DFT results

* HfO2(-111) (monoclinic, hydroxylated, terminal OH 2.3/nm², bridging OH 2.3/nm²), band of the Hf-O stretch of OH bonded to two Hf (mixed with the bend of OH bonded to two Hf; the higher in wavenumber of 2 such; one mode per cell) at the reacting site before the step O-H* + O-HfCl3* → (O)2HfCl2* + HCl (earlier: HfCl4 binds at O-H and loses Cl as HCl), slab model with a cell area of 1.3 nm²: r²SCAN+rVV10 (remark: less sure, as it couples to atoms that were held) relative weight of the specified vibration in the band 46 %
* InGaZnO4 (amorphous, surface OH: 6.9 nm⁻²), band of the bend of OH bonded to Al and In (the lower in wavenumber of 2 such; one mode per cell) at the reacting site before the step O-H* + O-AlCl2* → (O)2AlCl* + HCl (earlier: AlCl3 monomer binds at O-H and loses Cl as HCl), slab model with a cell area of 1.2 nm²: r²SCAN+rVV10 (remark: one small patch, and a learned potential made the glass; other bonds also changed, which the equation doesn't show) relative weight of the specified vibration in the band 53 %
* α-cristobalite SiO2(101) with 4.9 single silanols per nm², band of the bend of OH bonded to Si (mixed with the Si-O stretch of OH bonded to Si; motion of the slab's own bonds; the lower in wavenumber of 2 such; 2 modes per cell) at the reacting site after the step O-SiMe3* + AlCl3 → O-AlCl2* + SiMe3Cl (earlier: SiMe3(NMe2) binds at O-H and loses NMe2 as HNMe2), 1.6 nm² cell: r²SCAN+rVV10 (remark: the product may have lower forms) relative weight of the specified vibration in the band 49 %
* β-Si3N4(0001) with 6.0 NH2/nm² and 6.0 NH/nm², band of the twist of NH2 bonded to Hf and Si (mixed with the rock of NH2 bonded to Hf and Si; the lower in wavenumber of 2 such; one mode per cell) at the reacting site after the step N-H* + N-HfCl3* → (N)2HfCl2* + HCl (earlier: HfCl4 binds at N-H and loses Cl as HCl), slab model with a cell area of 1.5 nm²: r²SCAN+rVV10 (remark: the product may have lower forms) relative weight of the specified vibration in the band 51 %
* OH-terminated α-Al2O3(0001) with 15.3 bridging OH nm⁻², band of the bend of OH bonded to two Al (the 3rd highest in wavenumber of 3 such; 4 modes per cell) at the reacting site after the step O-H* + O-MoF5* → (O)2MoF4* + HF (earlier: MoF6 binds at O-H and loses F as HF), slab model with a cell area of 1.4 nm²: r²SCAN+rVV10 (remark: the product may have lower forms) relative weight of the specified vibration in the band 70 %
* bare Mo(110), band of the umbrella of CH3 bonded to C (mixed with the antisymmetric deformation of CH3 bonded to C; the higher in wavenumber of 2 such; one mode per cell) at the reacting site after the step ZnEt2 → ZnEt* + Et*, 1.1 nm² cell: r²SCAN+rVV10 (remark: the product may have lower forms) relative weight of the specified vibration in the band 47 %